{"formula": "AgTe (102)", "sg": "Pmmn", "xc": "r²SCAN+D4", "surface energy [J/m²]": 0.3}
{"formula": "Cr5B4 (112)", "sg": "P42/mmc", "case": "non-spin-polarized", "xc": "DFT (PBEsol)", "surface energy [J/m²]": 3.2}
{"formula": "Bi2Ba3O8", "sg": "C2/c", "case": "non-spin-polarized", "xc": "r2SCAN meta-GGA", "density [g/cm³]": 6.86, "cohesive energy [eV/atom]": 4.51}
{"formula": "IrIn6O12", "sg": "R-3", "xc": "r2SCAN meta-GGA", "volume [Å³ per atom]": 12}
{"formula": "InGaI3", "sg": "P21/m", "xc": "r²SCAN+rVV10", "energy of formation [eV per atom]": -0.5}
{"formula": "SnAcGe (111)", "sg": "Cmcm", "xc": "DFT-LDA", "work function [eV]": 3.6}
{"formula": "WTaCN", "sg": "Pmm2", "xc": "r2SCAN meta-GGA", "bulk modulus [GPa]": 380}
{"formula": "SnGe2Si", "sg": "C2/c", "xc": "r2SCAN meta-GGA", "volume [Å³ per atom]": 25}
{"formula": "Hf2ON2H2 (0001)", "sg": "R-3m", "xc": "r²SCAN+D4", "work function [eV]": 1.8}
{"formula": "Rh2Ni4Ac3B6C3", "sg": "I4/mmm", "xc": "DFT (PBEsol)", "volume [Å³ per atom]": 12}
{"formula": "trivanadium heptaoxide", "sg": "P21/c", "xc": "HSE06 hybrid DFT", "calculated band gap [eV]": 1.9}
{"formula": "Ni2Ca3GeSi3O15", "sg": "P-1", "xc": "r2SCAN meta-GGA", "net moment [μB per atom]": 0.0}